DFT results

r²SCAN+rVV10//rev-vdW-DF2 predicts that the reaction MoO2(acac)2* → MoO2(CH3C(O)CC(CH3)O)(acac)* + H* on Mo(110) precovered with 4.6 H per nm² (1.75 nm² cell, acac: acetylacetonate) (remark: the same calculation in rev-vdW-DF2 missed its lab check on clean surfaces' barriers; an adsorbed state may be short-lived) has an activation barrier from the adsorbed reactant of 0.76 eV.

optB88-vdW//rev-vdW-DF2 gives the reaction HfCp2* → Hf(cyclo[CCHCHCHCH])(Cp)* + H* on Si-terminated HfSi(210) (axes b < c < a) (remark: the same calculation in rev-vdW-DF2 missed its lab check) an activation barrier from the adsorbed reactant of 0.48 eV.

optB88-vdW//rev-vdW-DF2 predicts that the reaction Pt(CH3)2(CO)2* → Pt(CH3)2(CO)* + CO* on Si-terminated PtSi(011) (axes b < a < c) precovered with 17.7 Pt per nm² (cell cross-section 1.58 nm^2) (remark: the same calculation in rev-vdW-DF2 missed its lab check on clean surfaces' barriers; an adsorbed state may be short-lived; it may split as it lands) has an activation barrier from the adsorbed reactant of 0.11 eV.

RPBE//rev-vdW-DF2 gives Rh(acac)(CO)2* → Rh(CH3C(O)CHC(CH2)O)(CO)2* + H* on Rh(211) with 7.9 preadsorbed O atoms per nm² (1.78 nm² cell, acac: acetylacetonate) (remark: the surface itself rearranges; the layer rearranges into a higher form than its reference, and a lower one may exist; the reactant is unbound in this method, so this means little) an activation barrier from the adsorbed reactant of 1.72 eV.

r²SCAN+rVV10//rev-vdW-DF2 predicts that the reaction AlH3I* → AlH3* + I* on Al-terminated D023-ZrAl3(110) (remark: the same calculation in rev-vdW-DF2 missed its lab check) has an activation barrier from the adsorbed reactant of 0.08 eV.

RPBE//rev-vdW-DF2 predicts that HI* → H* + I* on CO-precovered Ru(0001) (9.8 CO/nm²) (cell cross-section 1.02 nm^2) (remark: the saddle is mainly another motion than the bond's breaking; the reactant is unbound in this method, so this means little) has an activation barrier from the adsorbed reactant of 0.09 eV.

optB88-vdW//rev-vdW-DF2 predicts that the surface reaction CN* → C* + N* over the Al-terminated (10-11) plane of Ni2Al3 (remark: the same calculation in rev-vdW-DF2 missed its lab check) has an activation barrier from the adsorbed reactant of 1.75 eV.

r²SCAN+rVV10//rev-vdW-DF2 gives cleavage of adsorbed cyclo[CH(SiH)CHCHCHCH] into adsorbed cyclopentadienyl and adsorbed SiH on the mixed Si/Ti-terminated Ti5Si3(0001) surface (remark: the same calculation in rev-vdW-DF2 missed its lab check; run without spin, with rev-vdW-DF2's change with spin added; the program warned about an electronic state) an activation barrier from the adsorbed reactant of 0.31 eV.

rev-vdW-DF2 predicts that the reaction chd* → cyclo[CH2CHCHCHCHCH]* + H* on Ir(111) precovered with 1.9 (Cp) per nm² (1.61 nm² cell, chd: 1,3-cyclohexadiene) (remark: this method missed its lab check on clean surfaces' barriers; the layer has a lower arrangement that the search missed) has an activation barrier from the adsorbed reactant of 0.61 eV.

RPBE//rev-vdW-DF2 gives the SiH4* → SiH3* + H* step on IrSi(011) with Si termination, axes b < a < c, and 8.9 Cl per nm² preadsorbed (cell cross-section 1.57 nm^2) an activation barrier from the adsorbed reactant of 1.16 eV and a reverse activation barrier from the separately adsorbed products of 1.81 eV.

r²SCAN+rVV10//rev-vdW-DF2 gives the reaction Co(acac)3* → Co(acac)2* + acac* on Co/Si-terminated CoSi(100) precovered with 14.1 Si per nm² (1.56 nm² cell, acac: acetylacetonate) (remark: the same calculation in rev-vdW-DF2 missed its lab check on clean surfaces' barriers; the surface itself rearranges; the energy of spin polarization is rev-vdW-DF2's; the slab's lower magnetic state isn't used) an activation barrier from the adsorbed reactant of 0.51 eV.

rev-vdW-DF2 predicts that the dissociation of adsorbed CH3O into adsorbed CH3 and O on Mo/Si-terminated tetragonal MoSi2(110) (remark: this method missed its lab check) has an activation barrier from the adsorbed reactant of 1.21 eV.

rev-vdW-DF2 gives the reaction CH3CH2CH2C* → CH3CH2CHC* + H* on Al/Ru-terminated RuAl(110) (remark: this method missed its lab check) an activation barrier from the adsorbed reactant of 0.51 eV.

r²SCAN+rVV10//rev-vdW-DF2 gives splitting of chemisorbed CHNH2 into adsorbed CHNH and a hydrogen adatom on Al-terminated NiAl(100) (remark: the same calculation in rev-vdW-DF2 missed its lab check) an activation barrier from the adsorbed reactant of 1.02 eV.

rev-vdW-DF2 gives the surface reaction cyclo[C(CH2CH3)(SiI2)CHCHCHCH](ads) → EtCp(ads) + SiI2(ads) on CoSi2(110) with mixed Co/Si termination (remark: this method missed its lab check) an activation barrier from the adsorbed reactant of 0.78 eV.

optB88-vdW//rev-vdW-DF2 gives CH2CH* → C2H2* + H* on Al/Cu-terminated θ-CuAl2(101) (remark: the same calculation in rev-vdW-DF2 missed its lab check) an activation barrier from the adsorbed reactant of 1.21 eV.

rev-vdW-DF2 predicts that CH3NNH* dissociation to CH3NN* + H* at the (111) surface of platinum (remark: this method missed its lab check) has an activation barrier from the adsorbed reactant of 0.66 eV and an energy of the transition state relative to the gas-phase reactant of -1.02 eV.

rev-vdW-DF2 gives the surface reaction Cu(CH3CH(CH2)CH3)(ad) → Cu(ad) + CH3CH(CH2)CH3(ad) on Al/Cu-terminated η2-CuAl (001) in the b < c < a axis convention (remark: this method missed its lab check) an activation barrier from the adsorbed reactant of 0.70 eV.

RPBE//rev-vdW-DF2 predicts that the surface reaction SiH2I2_ad → SiH2I_ad + I_ad on Si-terminated NiSi2(111) in the presence of 8.7 coadsorbed Cl per nm² (cell cross-section 1.15 nm^2) (remark: the surface itself rearranges; the barrier may be too high, as the path starts above the reactants' lowest state; the layer rearranges into a higher form than its reference, and a lower one may exist; the reactant is unbound in this method, so this means little) has an activation barrier from the adsorbed reactant of 3.94 eV.

rev-vdW-DF2 gives the splitting of adsorbed CO into C and O adatoms on Hf/N-terminated HfN(100) (remark: this method missed its lab check; the barrier may be too low, as DFT didn't follow the whole path) an activation barrier from the adsorbed reactant of 0.86 eV and an energy of the transition state relative to the gas-phase reactant of -0.30 eV.

rev-vdW-DF2 predicts that Al(C2H5)3* → Al(C2H5)2* + C2H5* on C2H5-precovered (4.0 nm⁻²) Al/Rh-terminated RhAl(110) (cell cross-section 1.01 nm^2) (remark: this method missed its lab check on clean surfaces' barriers; it may split as it lands; the barrier may be too high, as the path starts above the reactants' lowest state; the layer rearranges into a higher form than its reference, and a lower one may exist; the saddle is mainly another motion than the bond's breaking) has an activation barrier from the adsorbed reactant of 0.74 eV.

optB88-vdW//rev-vdW-DF2 gives the reaction MoOBr4* → MoBr4* + O* on Si-terminated Mo5Si3(110) (remark: the same calculation in rev-vdW-DF2 missed its lab check; the barrier may be far too high, as the path may not begin at the reactant's lowest pose) an activation barrier from the adsorbed reactant of 0.74 eV and an energy of the transition state relative to the gas-phase reactant of -3.02 eV.

rev-vdW-DF2 gives the reaction Ni(CH2CHCH2)(Cp)* → Ni(Cp)* + CH2CHCH2* on Ni-terminated δ-Ni2Si(100) (axes b < a < c) precovered with 13.4 Si per nm² (1.05 nm² cell) (remark: this method missed its lab check on clean surfaces' barriers; the surface itself rearranges) an activation barrier from the adsorbed reactant of 0.11 eV and an energy of the transition state relative to the gas-phase reactant of -2.16 eV.

r²SCAN+rVV10//rev-vdW-DF2 predicts that the decomposition of adsorbed SiHN(CH2CH(CH3)(O))(CH3)2 to adsorbed 1-dimethylamino-2-propoxide and adsorbed SiH on Ni(111) (dmap: 1-dimethylamino-2-propoxide) (remark: the same calculation in rev-vdW-DF2 missed its lab check) has an activation barrier from the adsorbed reactant of 0.29 eV.

RPBE//rev-vdW-DF2 gives the reaction SiHCl3* → SiCl3* + H* on Ni/Si-terminated NiSi(111) precovered with 1.9 Me-amd per nm² (1.54 nm² cell, Me-amd: N,N'-dimethylacetamidinate) (remark: the layer rearranges into a higher form than its reference, and a lower one may exist; the search may have missed a lower arrangement of the layer; the reactant is unbound in this method, so this means little) an activation barrier from the adsorbed reactant of 0.15 eV.

RPBE//rev-vdW-DF2 predicts that the reaction SiI2(CH3)2* → SiI2CH3* + CH3* on Cu(111) (remark: the path may rise further; only an estimate, as no saddle converged; further bonds break past the saddle; the reactant is unbound in this method, so this means little; the top lies below the separated reactants or products) has an activation barrier from the adsorbed reactant of 0.65 eV.

r²SCAN+rVV10//rev-vdW-DF2 predicts that dissociation of adsorbed SiH3Cl into SiH3* and Cl* on Si-terminated TaSi2(10-12) bearing 3.9 N(CH3)2 per nm² (cell cross-section 1.53 nm^2) (remark: the same calculation in rev-vdW-DF2 missed its lab check on clean surfaces' barriers; a pose with a barely broken bond is lower; an adsorbed state may be short-lived; the layer rearranges into a higher form than its reference, and a lower one may exist) has an activation barrier from the adsorbed reactant of 0.98 eV.

optB88-vdW//rev-vdW-DF2 predicts that the reaction CHCHCH* → C2H2* + CH* on Si/Ti-terminated C54-TiSi2(131) (axes a < b < c) (remark: the same calculation in rev-vdW-DF2 missed its lab check; a much lower path may exist) has an activation barrier from the adsorbed reactant of 1.28 eV.

r²SCAN+rVV10//rev-vdW-DF2 predicts that the elementary step SiCl4(ads) → SiCl3(ads) + Cl(ads) on CsCl-structured RuSi(110) terminated by both Ru and Si, at PF3 precoverage of 3.1 nm⁻² (cell cross-section 0.97 nm^2) (remark: the same calculation in rev-vdW-DF2 missed its lab check on clean surfaces' barriers; DFT didn't follow the whole path) has an activation barrier from the adsorbed reactant of 1.11 eV and an energy of the transition state relative to the gas-phase reactant of 0.47 eV.